Simulation summary

formula & theory & result \\
\hline
Cu Σ5(210) grain boundary co-doped with one C atom in void 2 and one S atom in place of Cu at the roomy site & DFT (r2SCAN) & segregation energy per defect -0.38 eV; boundary energy 0.156 J/m²; excess volume 2.06 Å; specific resistance 0.8646 fΩ m² \\
Σ3(111) grain boundary in Mo with S at interstitial site 3 & PET-MAD (a learned potential) & segregation energy per defect -2.29 eV; boundary energy -0.331 J/m²; excess volume 0.897 Å \\
3-fold supercell of the Σ11(113) copper grain boundary with one atom removed from the small-volume site & PET-MAD (a learned potential) & segregation energy per defect 0.0332 eV; boundary energy 0.958 J/m²; excess volume 0.426 Å \\
C-doped Cu Σ5(210) GB (interstitial site 1 + loose-site substitution) & PET-MAD (a learned potential) & segregation energy per defect -1.05 eV; excess volume 1.20 Å \\
(20$\bar{2}$1) GB in Ru with O inserted in interstice 1 & PET-MAD (a learned potential) & segregation energy per defect -1.10 eV; excess volume 0.366 Å \\
second configuration of the (10$\bar{1}$3) grain boundary in ruthenium with sulfur substituted at the open site & r²SCAN (our DFT code, relaxing) & segregation energy per defect -1.36 eV; excess volume 0.838 Å; specific resistance 0.6201 fΩ m² \\
(10$\bar{1}$1) ruthenium grain boundary with one atom removed from the large-volume site per 2-fold cell & r²SCAN (our DFT code, relaxing) & segregation energy per defect 0.16 eV; boundary energy 2.42 J/m²; excess volume 0.540 Å; specific resistance 0.6614 fΩ m² \\
(10$\bar{1}$5) GB in Ru with interstitial C at site 3 and with S and C substituting for Ru at the expanded and compressed sites, respectively & PET-MAD (a learned potential) & segregation energy per defect -0.582 eV; boundary energy 0.826 J/m²; excess volume 0.945 Å \\
a (11-24) grain boundary in Ru with C in hole 3 & r²SCAN (our DFT code, on a learned potential's structure, mesh ang: 32) & segregation energy per defect -0.328 eV \\
Cu Σ5(310) GB with two O interstitials (sites 1 and 2) & PET-MAD (a learned potential) & segregation energy per defect -1.19 eV; boundary energy -0.949 J/m²; excess volume 1.10 Å \\
Σ17(223) grain boundary in Cu (structure 2) with Si at interstitial sites 1 and 2 & PET-MAD (a learned potential) & segregation energy per defect -0.0212 eV; boundary energy 0.875 J/m²; excess volume 1.06 Å \\
a Σ19(331) grain boundary in Ir with N in hole 1 & PET-MAD (a learned potential) & segregation energy per defect -0.888 eV; boundary energy 0.428 J/m²; excess volume 0.805 Å \\
W Σ5(310) grain boundary with S at interstitial site 1 & PET-MAD (a learned potential) & segregation energy per defect -3.13 eV; boundary energy -1.00 J/m²; excess volume 0.746 Å \\
W Σ5(310) grain boundary with C at interstitial site 3 & PET-MAD (a learned potential) & segregation energy per defect -2.24 eV; excess volume 0.600 Å \\
Σ7(123) grain boundary in Ir with Si at interstitial site 1 & r²SCAN (VASP, on a learned potential's structure, mesh ang: 32) & segregation energy per defect -1.41 eV \\
a Σ9(221) grain boundary in Ir with S in hole 1 and Cl for its tight atom & PET-MAD (a learned potential) & segregation energy per defect -2.04 eV; excess volume 2.04 Å \\